Calculated properties

zinc-blende GeSi in F-43m / hybrid DFT (HSE06) / cell volume per atom: 21.4 Å3/atom